Computed values

compound	symmetry	functional	remark	ΔHf [eV atom⁻¹]
W3Co3Pt2	Pmm2, No. 25	MACE-MPA-0 (machine-learned potential)	-	0.10
BaRh2B2	I4/mmm, No. 139	PET-OMat-S (machine-learned potential)	-	-0.48
Ba2CoAuN	P4/mmm, No. 123	MS0	-	-0.48
Cs2Ag2ZrSe4	C222	SevenNet-0+D3(BJ) (machine-learned potential)	-	-0.97
SnVS2Se2	P-6m2, No. 187	rVV10	-	-0.37
RuCu11	C2/m, No. 12	PET-OMat-S (machine-learned potential)	-	0.09
Nb8Ga	I4/mmm, No. 139	DFT (PBEsol)	-	-0.08
BeMnTe2	I-42d, No. 122	HSE06 hybrid DFT	doubtful: it includes the strain energy of another functional's geometry	-0.58
CoPtNi2Al4	I4mm, No. 107	optB88-vdW	doubtful: it includes the strain energy of another functional's geometry	-0.71
Sr3TeS6	C2/m, No. 12	SevenNet-0 (machine-learned potential)	-	-1.07
La2Zr2Se7	Fd-3m, No. 227	DFT (PBEsol)	-	-1.52
CsNa2Au3Sb2	R-3m, No. 166	OFR2	doubtful: it includes the strain energy of another functional's geometry	-0.41